Computed values

Mo(CO) adsorbed on Mo(110) precovered with 10.7 N per nm² (1.12 nm² cell) was studied in optB88-vdW//rev-vdW-DF2 (remark: the same calculation in rev-vdW-DF2 missed its lab check on clean surfaces; the surface itself rearranges; the layer has a lower arrangement that the search missed), where its formation energy (reference phases: Mo(s), CH4(g), H2O(g), H2(g)) equals 0.78 eV and its adsorption energy relative to that on the clean surface (positive = destabilized) equals -0.81 eV.